Q: What does PBE0-D3(BJ)//ωB97X-D3(BJ) give for the gas-phase dissociative ionization e⁻ + RhCp(CO)(NMe3) → Rh(CO)(NMe3) + Cp⁺ + 2 e⁻ (remark: not checked against measurements)?
A: The E$_{th}$ (thermochemical, 0 K) is 11.20 eV.

Q: What does r2SCAN with semicore states give for an O atom (bonded to 3 In and 1 Zn at 1.99 to 2.24 Å) in amorphous In-Ga-Zn oxide (In:Ga:Zn = 3:1:2) (defect-free, quenched sample 3) (remark: such values missed their lab check; a learned potential made the glass)?
A: The oxygen-17 quadrupolar coupling C_Q is 2.52 MHz.

Q: What does harmonic transition-state theory on RPBE//rev-vdW-DF2 give for scission of surface-bound CHC into surface-bound CH and a carbon adatom on Ir(111)?
A: The log10 of the forward rate constant in s⁻¹ at 200 °C is 4.8, the log10 of the forward rate constant in s⁻¹ at 300 °C is 6.1, the log10 of the forward rate constant in s⁻¹ at 400 °C is 7.1 and the common logarithm of the rate constant of the back reaction in s⁻¹ per site, at 300 °C and unit coverages is 0.7.

Q: What does transition-state theory on HSE06-D3(BJ)//r2SCAN+rVV10 give for the reaction O-H* + Ru(tmm)(CO)3 → O-Ru(CO)3(tmm·H)* (Ru(tmm)(CO)3 = tricarbonyl(trimethylenemethane)ruthenium) at a full inhibitor layer of butanoic acid (bound by nPrCOOH + OH* → C4H7O2* + H2O; 3.4 per nm²) on amorphous SiO$_2$ with 4.1 OH/nm² (in-plane cell area 1.45 nm², pressure of the gas 10 Pa) (remark: not checked against measurements; an unconfirmed saddle; one patch of a glass that a learned potential made; the product can fall back, so it assumes a further step that takes 1 s; the slab has a lower form; with estimated vibrations)?
A: The log10 of the net rate per site in s⁻¹ at 150 °C, ignoring competing reactions is -27.6, the log10 of the net rate per site in s⁻¹ at 250 °C, ignoring competing reactions is -25.0 and the log10 of the net rate per site in s⁻¹ at 350 °C, ignoring competing reactions is -23.3.

Task: estimate the DFT (r2SCAN) result for an In atom (neighbours O at 2.13, 2.15, 2.15, 2.18, 2.25 and 2.35 Å; nearest metal Ga at 3.07 Å; 4.85 Å from the defect) at an O vacancy (charge +1; the missing O was bonded to 2 In and 1 Ga; nearest metals Ga at 1.7 Å, In at 2.0 Å, In at 2.3 Å, Ga at 3.4 Å and Ga at 3.4 Å) in amorphous In-Ga-O with In:Ga = 1:2 (remark: a learned potential made the glass; this form is never the stable one in HSE06).
Answer: integrated s spin density within the atom's PAW sphere 0.004 electrons, p-projected spin density integrated over the atomic PAW sphere 0.004 electrons and on-site d spin population (PAW sphere) 0.002 electrons

Task: estimate the r2SCAN with HSE06 band edges result for Na on the Nb site in ferroelectric lithium niobate (at the chemical-potential limit giving the lowest formation energy, Δμ(Na) = -2.69 eV, Δμ(Nb) = -7.72 eV (elemental references)) (remark: not converged with the cell's size; a lower state may be missing; not checked against measurements).
Answer: E$_{form}$ at the VBM (q = +4) 1.17 eV

Task: estimate the a collision-limit estimate on ωB97M-V//PBE0-D3(BJ) result for the gas-phase reaction Ru(CO)4(NCMe) → Ru(CO)4 + MeCN (NCMe: acetonitrile) (remark: not checked against measurements).
Answer: log10 of the upper limit to the high-pressure-limit rate constant (s⁻¹) at 200 °C 9.2, log10 of the upper limit to the high-pressure-limit rate constant (s⁻¹) at 300 °C 10.7 and log10 of the upper limit to the high-pressure-limit rate constant (s⁻¹) at 400 °C 11.8

Q: What does r2SCAN with semicore states give for an O atom (bonded to 2 In and 1 Ga at 1.84 to 2.32 Å) in amorphous In-Ga-O with In:Ga = 3:1 (melt-quench model no. 2, without defects) (remark: such values missed their lab check; a learned potential made the glass)?
A: The oxygen-17 quadrupolar coupling C_Q is 4.41 MHz.

Q: What does r2SCAN with HSE06 band edges give for Zr on the Si site in zinc-blende GeSi [F-43m] (at the chemical-potential limit giving the lowest formation energy, Δμ(Zr) = -1.99 eV, Δμ(Si) = 0 eV (elemental references)) (remark: the defect may not keep this charge in a larger cell; not checked against measurements)?
A: The E$_{form}$ at the VBM (q = +1) is 3.93 eV and the E$_{form}$ at the VBM (q = -2) is 6.74 eV.

Task: estimate the r2SCAN+rVV10 result for the reaction SiHCl3(g) + H* → SiHCl2* + HCl(g) (exchange with a surface group; the two bonds swap partners) at a surface Si atom on hydrogen-terminated Si(110) surface (surface supercell of 1.25 nm²).
Answer: difference in zero-point energy between the transition state and the adsorbed state -0.08 eV, zero-point vibrational contribution to the energy of the activated complex, relative to the separated reactants -0.07 eV, change in the pre-reaction adsorption energy on including ZPE 0.01 eV and zero-point vibrational energy (ZPVE) correction to the reaction energy between separated reactants and separated products -0.05 eV

Q: What does binary-encounter-Bethe (BEB) theory on Hartree-Fock orbitals with an ωB97M-V threshold give for gaseous O2 (name: oxygen) (remark: not checked against measurements; its ionization threshold is unsure)?
A: The Maxwellian-averaged ionization rate coefficient at an electron temperature of 2 eV is 1.3e-17 m³/s, the Maxwellian-averaged ionization rate coefficient at an electron temperature of 3 eV is 1.7e-16 m³/s, the Maxwellian-averaged ionization rate coefficient at an electron temperature of 5 eV is 1.6e-15 m³/s and the Maxwellian-averaged ionization rate coefficient at an electron temperature of 10 eV is 1.2e-14 m³/s.

Q: What does hybrid DFT (HSE06) give for Sr-doped monoclinic Hf$_{0.75}$Zr$_{0.25}$O$_2$ (P21/c) with Sr on 3.12% of cation sites and charge-compensating vacancies on 1.56% of O sites (fully relaxed Hf$_{23}$Zr$_8$SrO$_{63}$ supercell, one special quasi-random structure) (remark: not checked against measurements)?
A: The shortest pseudocubic lattice parameter is 5.145 Å, the b$_{pc}$ (a$_{pc}$ ≤ b$_{pc}$ ≤ c$_{pc}$) is 5.195 Å and the longest pseudocubic lattice constant is 5.319 Å.

Task: estimate the ωB97M(2)//PBE0-D3(BJ) result for the gas-phase reaction AlH2(hfac) → AlH2 + hfac (hfac: hexafluoroacetylacetonate) (remark: not checked against measurements).
Answer: 298 K enthalpy of reaction 576.3 kJ/mol

Task: estimate the DFT (r2SCAN) result for an H at an O vacancy site in amorphous In Ga oxide with In and Ga in the atomic ratio 2:1 (H attached to both Ga (1.53 Å) and In (2.38 Å), 2.40 Å from the closest O, charge state q = -1) (remark: a learned potential made the glass; this method's wavenumbers just missed their lab check).
Answer: wavenumber of the stiffest harmonic H mode 2069 cm^-1 and Bader charge on H -0.44 e

Task: estimate the DFT-LDA result for oxygen-deficient ferroelectric o-phase HfO$_2$ (Pca2_1), uncompensated, O-site vacancy fraction 1.56% (film orientation: (111), biaxial strain: +2%, cell: Hf$_{32}$O$_{63}$, single domain, long axis: 1, polarization direction (fluorite reference): 3) (remark: not checked against measurements).
Answer: elastic modulus C11 370 GPa, elastic modulus C22 394 GPa, elastic modulus C33 380 GPa, elastic modulus C23 124 GPa, elastic modulus C13 108 GPa and elastic modulus C12 139 GPa

Q: What does DD-RSH-CAM give for Ga on the Cd site in cubic cadmium sulfide [F-43m]?
A: The nearest-neighbor Ga-S distance (charge state +1) is 2.33 Å and the Δr(Ga) from the lattice site, q = +1 is 0.01 Å.

Q: What does optB86b-vdW give for R-stacked bilayer WSe$_2$ sliding from the AbA BcB to the AbA CaC configuration (at 0.5 GPa vertical pressure, sites listed from the bottom up, capitals for anions) (remark: the same calculation in r2SCAN+rVV10 missed its lab check; sensitive to the choice of valence shells)?
A: The shear domain wall thickness in the FK model is 3.78 nm.

Task: estimate the CCSD(T)//PBE0-D3(BJ) result for the gas-phase reaction AlCl3 → AlCl2 + Cl (remark: not checked against measurements).
Answer: ΔH$_{diss}$(298 K) of the bond 479.2 kJ/mol

Q: What does PBE0-D3(BJ)//ωB97X-D3(BJ) give for the product complex of the gas-phase protolysis IrCp(CO)2 + N2H4 → Ir(NH2NH)(CO)2 + CpH (singlet) (remark: not checked against measurements)?
A: The enthalpy relative to the separated reactants at 298 K is 65.1 kJ/mol.

Task: estimate the harmonic transition-state theory on rev-vdW-DF2 result for SiHOCH$_3$(a) → CH$_3$O(a) + SiH(a) at the Si-terminated NbSi$_2$(10-12) surface (remark: this method missed its lab check on barriers; the surface itself rearranges).
Answer: log10 of the forward rate constant in s⁻¹ at 200 °C 10.0, log10 of the forward rate constant in s⁻¹ at 300 °C 10.4 and log10 of the forward rate constant in s⁻¹ at 400 °C 10.7

Task: estimate the hybrid DFT (HSE06) result for Hf on the Al site in corundum (alumina) (charge 0, spin 1/2, about C3 symmetry, nucleus: O with 3 Al at 1.84 to 2.00 Å and 1 Hf at 2.17 Å, 2.17 Å from the atom with the most spin, mean of 3 alike).
Answer: ¹⁷O principal hyperfine coupling constant (smallest in magnitude) -10.2 MHz, ¹⁷O principal hyperfine coupling constant (middle by magnitude) -10.5 MHz, ¹⁷O A-tensor eigenvalue of largest magnitude -18.0 MHz and core contribution to the ¹⁷O Fermi contact term 1.15 MHz

Q: What does B2GP-PLYP-D3(BJ)//ωB97X-D3(BJ) give for the gas-phase electron-impact dissociative ionization MoO$_2$HCl + e⁻ → Cl⁺ + MoO$_2$H + 2e⁻ (remark: not checked against measurements)?
A: The E$_{th}$ (thermochemical, 0 K) is 17.48 eV.

Task: estimate the r2SCAN+rVV10 result for a 3-atom W cluster on a free monolayer of MoS2, with one top S in 16 missing (remark: this method missed its lab check; reactions weren't searched for, so a lower one may exist).
Answer: ΔE (surface-bond-breaking vs lowest-energy intact configuration) -2.67 eV

Task: estimate the DFT (PBEsol) result for Zr2Al3 [Fdd2] (r2SCAN structure, axes c < a < b).
Answer: specific Sharvin conductance, (111) plane 0.428 ×10¹⁵ S/m²